Simulation summary

optB88-vdW//rev-vdW-DF2 predicts that the reaction Ni(CH2CHCH2)2* → Ni(CH2CHCH2)(CH2CHCH)* + H* on Ni-terminated δ-Ni2Si(100) (axes b < a < c) precovered with 2.9 CH2CHCH2 per nm² (A = 1.05 nm²) (remark: the same calculation in rev-vdW-DF2 missed its lab check on clean surfaces' barriers; the layer rearranges into a higher form than its reference, and a lower one may exist; it binds differently on the clean surface) has an E_TS(covered) − E_TS(clean), both relative to the gas phase of 2.17 eV.
HSE06 on r²SCAN geometries gives an O atom (bonded to 2 In and 1 Ga; to 3 In and 1 Ga without the defect; 3.39 Å from the defect) at interstitial H (charge +1; as a hydroxyl; nearest metals Ga at 2.4 Å, In at 2.6 Å, In at 2.7 Å, In at 2.8 Å and In at 3.1 Å) in amorphous In-Ga-O with In:Ga = 3:1 (remark: such values missed their lab check; a learned potential made the glass) a ¹⁷O NMR quadrupolar coupling parameter C_Q of 3.18 MHz.
r²SCAN predicts that Ta at the Ir/β-Si3N4 coincidence phase boundary, (111) plane of Ir against (0001) plane of β-Si3N4 (area per solute 1.60 nm², supercell with 25:3 surface cells, rotation angle 30°, in-plane strains in Si3N4 of 3.2% and 3.2%) (remark: not checked against measurements; an idealized interface, with no sites tried inside the Si3N4) has a min E_seg vs. substitutional solute in bulk Ir (E_seg < 0: segregation favored) of -0.83 eV.
r²SCAN+rVV10 gives Ta on Se's site in free-standing monolayer 2H-WSe2 (remark: such values missed their lab check) a (+1/0) defect level above the top of the valence band of 0.92 eV, a (+1/0) defect level below the bottom of the conduction band of 0.78 eV, a (+1/0) transition level referenced to vacuum of -4.42 eV, a (0/-1) defect level above the top of the valence band of 1.70 eV, a (0/-1) defect level below the bottom of the conduction band of 0.00 eV and a (0/-1) transition level referenced to vacuum of -3.64 eV.
HSE06 on r²SCAN geometries gives GaP (F-43m) with 6.25% of the P atoms replaced by C (1.5×10²¹ cm⁻³) (periodic dopants in the neutral charge state, lattice vectors of the r2SCAN-relaxed undoped host, spin-orbit effects omitted) (remark: this method missed its lab check) a theoretical Δ(E_C − E_V) of the pristine host with the same density p of jellium-compensated holes of 0.012 eV, an optical mass of the pristine host at the same hole density with compensating jellium of 0.475 m0 and an unscreened plasma energy E_p of the host crystal with the same hole density compensated by jellium instead of dopant ions of 2.12 eV.
PBEsol predicts that the band of the torsion of OH bonded to Zr (one mode per cell) at the reacting site before the step Zr-O-H* + HfCl4 → Zr-O-HfCl3* + HCl (earlier: ZrCl4 binds at O-H and loses Cl as HCl, then H2O replaces the grafted group's Cl with OH, releasing HCl (three times)) on hydroxylated α-cristobalite SiO2(101) (single silanols, 4.9 OH/nm²) (simulation cell of 1.6 nm²) (remark: not checked against measurements; less sure, as it couples to atoms that were held; rough, from few k-points) has an infrared intensity per cell, sum of the two in-plane polarizations of 15 km/mol.
r²SCAN+rVV10 predicts that a C atom (in C11H10Co2O5; bonded to 2 C and 2 Co) of the adsorbed product of the step CCTBA → CO* + C11H10Co2O5* (CCTBA dissociates at its Co-C bond) on HfO2(-111) (monoclinic, clean surface) (0.76 nm⁻² coverage) (remark: the product may have lower forms) has a shortest C–C bond length of 1.34 Å, a max. C-C bond distance of 1.50 Å, a C-Co bond length (min) of 1.94 Å, a longest C–Co bond length of 1.99 Å and a vertical offset Δz from the highest non-H atom of the pre-adsorption surface of 3.2 Å.
rev-vdW-DF2 gives an ordered monolayer of the phosphonic acid C18H39O3P (R-PO(OH)2 → RPO3H* + ½ H2, R = octadecyl) on unmodified nickel (111) (3.85 molecules/nm², 1 per cell) (remark: not checked against measurements) an energy of reaction per attached molecule starting from the unfunctionalised substrate and the gas (negative if downhill) of -2.81 eV, an area-normalised energy of reaction between the uncoated substrate and the vapour (negative when exothermic) of -10.8 eV/nm² and a work function Φ of the uncoated substrate of 5.39 eV.